DFT results

formula & symmetry & functional & net moment [μB per atom] \\
\hline
SnMgN$_2$ & I$\bar{4}$2d, tetragonal & r2SCAN+rVV10 & 0.00 \\